Calculated properties

formula; space group; system; theory; result
CoAl5; P4/mmm; -; LDA; density of states within about 0.2 eV of the Fermi level 0.414 states/eV per atom
WNi3; Pm-3n; -; PBEsol; lowest optical phonon at the zone centre (negative if imaginary) 97.46 cm⁻¹
BaCa4Te5; C2/m; -; r²SCAN; lowest optical phonon at the zone centre (negative if imaginary) 54.49 cm⁻¹
Pb4SeS2Te; Pmmm; -; DD-r²SCANH; calculated smallest direct gap 0.559 eV
Y3RhZn2; P4/mmm; -; PBEsol; density of states within about 0.2 eV of the Fermi level 0.736 states/eV per atom
ZnSc4P4S; R3m; -; vdW-DF-C09; calculated band gap 1.27 eV
Zn5CdTe6; P31m; -; HSE06; calculated band gap 2.09 eV
hexagonal Sb2Te; P-3m1; +3% (0001) biaxial strain; LDA; "density of states within about 0.2 eV of the Fermi level 0.057 states/eV per atom; energy relative to the unstrained cell 13.78 meV/atom; mean in-plane stress, positive in tension 2.317 GPa"
CuSnGe2O6; R3; -; rVV10; "elastic constant C33 76.77 GPa; elastic constant C44 18.30 GPa; Poisson's ratio (Hill average) 0.321"
CsMg4As3; P4/mmm; -; vdW-DF3-opt1; hole mass (harmonic mean over directions) 0.474 m_e
AgHg2BTe4; I-4; -; r²SCANh; calculated smallest direct gap 0.504 eV
NaLiSe; P4/nmm; -; vdW-DF-cx; electron effective mass 0.24 electron masses